Calculated properties

compound  case  theory  remark  result
a-InGaZnO4 (cooling rate 3 K/ps)  Ga atom (bonded to 4 O; 3.95 Å from the defect) at an O vacancy holding two H (charge +2; as one H on metal and a hydroxyl; the missing O was bonded to 2 In and 1 Ga; nearest metals Ga at 1.9 Å, In at 2.0 Å, In at 2.3 Å, Ga at 3.3 Å and Zn at 3.6 Å)  r²SCAN  such values missed their lab check; a learned potential made the glass  ⁷¹Ga NMR quadrupolar coupling parameter C_Q -13.5 MHz; electric field gradient asymmetry parameter 0.42
amorphous InGaZnO_x (In/Ga/Zn molar ratio 1/2/1)  Ga atom (bonded to 4 O; 3.48 Å from the defect) at an O vacancy holding two H (charge 0; as two H on metals; the missing O was bonded to 1 In, 2 Ga and 1 Zn; nearest metals Zn at 1.9 Å, Ga at 2.0 Å, In at 2.2 Å, Ga at 3.0 Å and Ga at 3.2 Å)  r²SCAN  such values missed their lab check; a learned potential made the glass; includes a lasting rearrangement of the glass  ⁷¹Ga NMR quadrupolar coupling parameter C_Q 22.3 MHz; electric field gradient asymmetry parameter 0.82
amorphous indium-gallium oxide (3:1 In:Ga)  Ga atom (with a share of the trapped electrons; neighbours O at 1.82, 1.88 and 2.00 Å; H at 1.55 Å; nearest metal Ga at 2.76 Å; 1.55 Å from the defect) at an O vacancy holding one H (charge -1; as H on metal; the missing O was bonded to 1 In and 2 Ga; nearest metals Ga at 1.7 Å, Ga at 1.9 Å, In at 2.0 Å, In at 3.2 Å and Ga at 3.2 Å)  r²SCAN  such values missed their lab check; a learned potential made the glass; it may ionize in a larger cell; metals trap two of the electrons, and in HSE06 such forms are almost never as stable as charge +1  ⁷¹Ga NMR quadrupolar coupling parameter C_Q -32.2 MHz; electric field gradient asymmetry parameter 0.70
amorphous InGaZnO_x (In/Ga/Zn molar ratio 1/1/2)  Ga atom (bonded to 4 O; 3.71 Å from the defect) at interstitial H (charge -1; as H on metal; nearest metals Zn at 1.5 Å, In at 2.0 Å, In at 3.3 Å, Zn at 3.6 Å and In at 3.7 Å)  LAK on r2SCAN geometries  such values missed their lab check; a learned potential made the glass; usually not the lowest form at this charge; includes a lasting rearrangement of the glass  ⁷¹Ga NMR quadrupolar coupling parameter C_Q 11.8 MHz
amorphous In-Ga-Zn oxide (In:Ga:Zn = 1:3:2)  Ga atom (with a share of the trapped electrons; neighbours O at 1.88, 1.90 and 2.03 Å; nearest metal Zn at 2.47 Å; 1.57 Å from the defect) at an O vacancy holding one H (charge -1; as H on metal; the missing O was bonded to 1 Ga and 3 Zn; nearest metals Ga at 1.6 Å, Zn at 1.6 Å, Ga at 2.0 Å, Ga at 3.2 Å and Ga at 3.3 Å)  r²SCAN  such values missed their lab check; a learned potential made the glass; it may ionize in a larger cell; metals trap two of the electrons, and in HSE06 such forms are almost never as stable as charge +1; the sign means little, as η is near 1  ⁷¹Ga NMR quadrupolar coupling parameter C_Q -21.5 MHz; electric field gradient asymmetry parameter 0.91
amorphous Ga2O3 (a-Ga2O3)  Ga atom (bonded to 6 O at 1.89 to 2.17 Å), defect-free, quenched sample 2  HSE06 on r2SCAN geometries  such values missed their lab check; a learned potential made the glass  ⁷¹Ga NMR quadrupolar coupling parameter C_Q -12.1 MHz
amorphous Ga-Zn oxide (Ga:Zn = 5:1)  Ga atom (bonded to 5 O at 1.88 to 2.11 Å), defect-free, quenched sample 1  r²SCAN  such values missed their lab check; a learned potential made the glass  ⁷¹Ga NMR quadrupolar coupling parameter C_Q -10.9 MHz; electric field gradient asymmetry parameter 0.59
amorphous In-Ga oxide (In:Ga = 1:5)  Ga atom (bonded to 4 O; 2.82 Å from the defect) at an O vacancy (charge +2; the missing O was bonded to 1 In and 3 Ga; nearest metals In at 2.0 Å, Ga at 2.2 Å, Ga at 2.4 Å, Ga at 2.8 Å and Ga at 3.3 Å)  LAK on r2SCAN geometries  such values missed their lab check; a learned potential made the glass; includes a lasting rearrangement of the glass; the sign means little, as η is near 1  ⁷¹Ga NMR quadrupolar coupling parameter C_Q -11.7 MHz
amorphous In-Ga oxide (In:Ga = 1:1)  Ga atom (bonded to 4 O; 3.53 Å from the defect) at an O vacancy holding one H (charge +1; as H on metal; the missing O was bonded to 1 In and 2 Ga; nearest metals Ga at 1.8 Å, Ga at 2.2 Å, In at 2.5 Å, Ga at 2.8 Å and In at 3.6 Å)  HSE06 on r2SCAN geometries  such values missed their lab check; a learned potential made the glass  ⁷¹Ga NMR quadrupolar coupling parameter C_Q 16.8 MHz
amorphous In-Ga-Zn oxide (In:Ga:Zn = 2:2:1)  Ga atom (with a share of the trapped electrons; neighbours O at 1.84, 1.92 and 2.02 Å; nearest metal In at 2.64 Å; 3.41 Å from the defect) at interstitial H (charge -1; as a hydroxyl; nearest metals Ga at 2.7 Å, In at 2.7 Å, In at 2.8 Å, In at 2.9 Å and In at 3.1 Å)  LAK on r2SCAN geometries  such values missed their lab check; a learned potential made the glass; metals trap two of the electrons, and in HSE06 such forms are almost never as stable as charge +1; the sign means little, as η is near 1  ⁷¹Ga NMR quadrupolar coupling parameter C_Q 27.3 MHz; electric field gradient asymmetry parameter 0.93
amorphous indium-gallium oxide (2:1 In:Ga)  Ga atom (bonded to 4 O; 3.02 Å from the defect) at interstitial H (charge -1; as H on metal; nearest metals Ga at 1.8 Å, In at 1.8 Å, In at 2.9 Å, Ga at 3.0 Å and Ga at 3.3 Å)  HSE06 on r2SCAN geometries  such values missed their lab check; a learned potential made the glass; usually not the lowest form at this charge  ⁷¹Ga NMR quadrupolar coupling parameter C_Q -11.0 MHz